Simulation summary

MoHCp(CO) adsorbed on Mo(110); r²SCAN+rVV10//rev-vdW-DF2 (remark: the same calculation in rev-vdW-DF2 missed its lab check); E_form using solid Mo and CH4, H2O and H2 gases as references: 4.65 eV
amorphous indium gallium zinc oxide (In:Ga:Zn = 1:1:2 in atomic ratio) with interstitial oxygen, at a site where it rests at charge 0 as a peroxide ion, with O bonded to Ga at 2.14 Å, Zn at 2.16 Å, In at 2.22 Å, and O bonded to Ga at 1.91 Å, Zn at 2.10 Å, Zn at 2.11 Å, Fermi level at the conduction band minimum, against ½O2; DD-PBE0 (remark: a learned potential made the glass; not checked against measurements, and a related check on crystals missed; one site in one model); E_f (q = 0): 1.21 eV; E_f (q = -2): -1.38 eV
O vacancy in the vicinity of the a-InGaZnO4/a-HfO2 interface, site with 1 Hf, 1 In and 1 Zn neighbors in amorphous InGaZnO4, 0.7 Å away from interface 1, electron chemical potential at the a-InGaZnO4 VBM, with respect to O2 molecules; r2SCAN meta-GGA (remark: one site in one model; a nearby site is lower; a lower state of another sort isn't counted; not checked against measurements); E_f (q = +1): 2.78 eV
adsorbed SiH3 on Ir(111); RPBE//rev-vdW-DF2 (remark: the same calculation in rev-vdW-DF2 missed its lab check; some starts fell apart, so it may be short-lived); energy of formation from SiH4(g) and H2(g): -0.63 eV
SiH3 adsorbed on Si-terminated CoSi2(111) precovered with 3.6 CO per nm², 1.12 nm² cell; rev-vdW-DF2 (remark: this method missed its lab check on clean surfaces); energy of formation from SiH4(g) and H2(g): -0.58 eV; change in E_ads with respect to the pristine surface (positive = less strongly bound): 0.30 eV
Ta(CH3)(NH3)Cl2* on the N-terminated ε-TaN(10-11) surface; RPBE//rev-vdW-DF2 (remark: the same calculation in rev-vdW-DF2 missed its lab check; some starts fell apart, so it may be short-lived); E_f [Ta(s)/CH4(g)/HCl(g)/NH3(g)/H2(g) references]: -2.79 eV
CHCHCHCC on Al-terminated RuAl(100) with 5.6 Cl atoms per nm² preadsorbed, periodic surface cell of 1.07 square nanometres; RPBE//rev-vdW-DF2 (remark: the same calculation in rev-vdW-DF2 missed its lab check on clean surfaces; the surface itself rearranges; the search may have missed a lower arrangement of the layer); energy of formation from CH4(g) and H2(g): 8.81 eV; change in E_ads with respect to the pristine surface (positive = less strongly bound): 0.62 eV
substitutional F at the O site in a-InGaZnO with In:Ga:Zn = 1:1:4, replacing O that was bonded to Zn at 1.99, 2.03, 2.04 and 2.09 Å, Fermi energy at the conduction band edge, with respect to ½F2 and ½O2; r2SCAN meta-GGA (remark: a learned potential made the glass; not checked against measurements; one site in one model); E_f (q = +1): -1.06 eV